RPBE gives PtPdNi2Si4 (space group Pm) (+0.75% uniaxial strain along [010]) a cell volume per atom of 14 Å³ per atom.
DFT-PBE gives Pb₂ZrSnO₆ (space group Pmm2) a cell volume per atom of 15 Å³ per atom.
PBE+D3(BJ) gives WMo₃S₄Se₄ (space group P3m1) a cell volume per atom of 18 Å³ per atom.
hybrid DFT (HSE06) gives cadmium monosulfide (CdS) (space group P6₃mc) a theoretical E_g (direct) of 2.168 eV. When CdS (sphalerite, F-43m) is measured, the band gap is 2.42 eV (298 K).